{"formula": "NaS", "sg": "F-43m", "xc": "TPSS", "remark": "doubtful: it includes the strain energy of another functional's geometry", "energy difference ΔE with respect to the P-62m phase [meV atom⁻¹]": 779.3}